First-principles data

Within PBEsol, SnCdTe$_2$ (R$\bar{3}$m, rhombohedral) is found to have a lattice constant a of 4.365 Å and a lattice constant c of 21.05 Å.